First-principles data

Q: What does optB88-vdW//rev-vdW-DF2 give for Mo(C6H6)(CO)3 adsorbed on NH-precovered Mo(110) with 9.1 NH per nm² (slab cell with a surface area of 1.75 nm²) (remark: the same calculation in rev-vdW-DF2 missed its lab check on clean surfaces; the layer rearranges into a lower form than its reference; it may split as it lands)?
A: The adsorption energy penalty vs. the clean surface (positive = weaker binding) is 1.57 eV.

Task: estimate the RPBE//rev-vdW-DF2 result for CH2CH2OH on acac-precovered Ru(0001) (2.5 acac/nm²) (1.59 nm² cell, acac: acetylacetonate) (remark: the same calculation in rev-vdW-DF2 missed its lab check on clean surfaces; the clean surface's cell may differ in width).
Answer: adsorption energy penalty vs. the clean surface (positive = weaker binding) 0.29 eV

Q: What does rev-vdW-DF2 give for BH3* on Rh(111) bearing 2.5 pre-adsorbed N,N′-dimethylacetamidinate (Me-amd) ligands per nm² (1.57 nm² cell, Me-amd: N,N'-dimethylacetamidinate) (remark: this method missed its lab check on clean surfaces; the clean surface's cell may differ in width)?
A: The adsorption energy penalty vs. the clean surface (positive = weaker binding) is 0.02 eV.